Calculated properties

Within r2SCAN+rVV10, O-adsorbed ZrN(100) (θ = 9.5 O/nm², initially adsorbate-free surface) (surface area of 0.84 nm² per cell) (remark: a rebuilt layer, which a real surface needn't reach; from a provisional projection; the slab may be too thin) is found to have an average O–Zr ICOHP of added O bonded to 3 Zr of -4.34 eV and a mean O-Zr bond order (ICOBI) for added O bonded to 3 Zr of 0.59.